Q: What does DFT-PBEsol give for TiTaNb2Ge2 [P4mm] (remark: doubtful: the cell is unstable against strain in DFT)?
A: The single-crystal elastic constant C11 is 193.3 GPa, the single-crystal elastic constant C12 is 221.3 GPa, the single-crystal elastic constant C13 is 98.76 GPa, the single-crystal elastic constant C33 is 361.5 GPa and the single-crystal elastic constant C44 is 31.39 GPa.

Q: What does RPA@r2SCAN give for Ir<sub>2</sub>Si [Fm-3m, no. 225]?
A: The enthalpy of formation is -0.4 eV/atom.

Task: estimate the DFT-PBEsol result for SrPdAl3 [I4mm] (+2.25% shear strain between [001] and [110]).
Answer: near-Fermi-level density of states (DOS, window half-width ≈ 0.2 eV) 0.459 states/eV per atom, total energy per atom referenced to zero strain 1.273 meV atom⁻¹ and shear stress component 0.909 GPa

Task: estimate the DFT (LDA) result for BiIn [P4/nmm, no. 129] (remark: without LO-TO splitting).
Answer: highest-frequency Γ mode without LO–TO splitting 121 cm-1

Q: What does DFT-PBEsol give for Co2AlSi [P4/mmm] (remark: without LO-TO splitting)?
A: The highest-frequency Γ mode without LO–TO splitting is 400 cm-1.

Q: What does N12-SX give for KLiMgTe2 [I-4m2]?
A: The V/N is 31 Å³/atom.

Q: What does rVV10 give for AgLiO<sub>4</sub>Sr<sub>2</sub> [P4/mmm, no. 123] (+3% strain applied along the [001] axis)?
A: The V/N is 15 Å³/atom.

Task: estimate the HISS result for GaInSeY<sub>2</sub> [Cm, no. 8].
Answer: theoretical VBM–CBM gap 0.0 eV

Task: estimate the DFT-HSE06 result for ZnIn2SnSb4 [I-42m].
Answer: theoretical E<sub>g</sub> (direct) 0.335 eV

Q: What does HSE12s give for As<sub>4</sub>PdSr<sub>3</sub> [Immm, no. 71] (+2.4% equibiaxial strain in (001))?
A: The V/N is 28 Å³/atom.

Task: estimate the DFT-r2SCAN result for RbKAu2C4 [P-4m2].
Answer: maximum phonon frequency at Γ (simulation cell) 2041 cm-1 and mixing enthalpy with respect to P42/mmc KAuC<sub>2</sub> and P42/mmc RbAuC<sub>2</sub> -1.381 meV atom⁻¹

Q: What does BLYP give for β1-AlCu<sub>3</sub> [Fm-3m, no. 225]?
A: The near-Fermi-level density of states (DOS, window half-width ≈ 0.2 eV) is 0.271 states/eV per atom and the avg. Fermi velocity v<sub>F</sub> is 12.04 10⁵ m/s.

Task: estimate the mBJ result for Ca<sub>2</sub>SSe [R-3m, no. 166] (-1.5% strain applied along the [0001] axis).
Answer: theoretical VBM–CBM gap 3.1 eV

Task: estimate the DFT-PBEsol result for Y4Hf3ZrP4 [C2/m].
Answer: softest optical mode frequency at q = 0 (negative if unstable) 34.07 cm-1

Task: estimate the DFT-HSE06 result for Al<sub>5</sub>AsSb<sub>4</sub> [R3m, no. 160] (under an applied pressure of 6 GPa).
Answer: theoretical E<sub>g</sub> (direct) 1.331 eV

Task: estimate the DFT-r2SCAN result for Mg<sub>7</sub>S<sub>2</sub>Se<sub>2</sub>Te<sub>3</sub> [C2/m, no. 12].
Answer: softest optical mode frequency at q = 0 (negative if unstable) 21.68 cm-1